[HSE06] Cr4TiC5 (R-3m, No. 166): N(E) within ~0.2 eV of EF = 0.188 states/eV per atom, spin polarization around the Fermi energy = 59.47 %, maximum local spin moment = 2.262 μ_B
[HSE06+D3(BJ)] Ga3BN2Sb2 (Pm): formation enthalpy = -0.12 eV atom⁻¹
[r²SCAN] Hf3Ti3GeSi2 (P-62m, No. 189): C33 = 206.1 GPa, C44 = 116.0 GPa, VRH Poisson's ratio = 0.238, longitudinal wave speed cL in a polycrystal = 5.654 km/s, vt (polycrystal) = 3.315 km/s, Debye temperature from elastic constants = 423.2 K
[MACE-MPA-0 (machine-learned potential)] mu-phase Ta7Ni6: compression modulus = 216 GPa
[N12] Y5AgSe8 (I-4, No. 82): calculated minimum direct band gap = 1.644 eV
[GFN1-xTB (tight binding)] Ag7Cu (Fmmm, No. 69): cell volume per atom = 18.4 Å^3/atom
[PBEsol] anosovite-type Ta3N5, uniaxial strain ∥ [001]: +3%, transverse dimensions constant: average electron effective mass = 0.38 m0
[PBEsol] CsAsH (C2/m): lowest zone-centre optic mode frequency (negative when imaginary) = 47.87 cm-1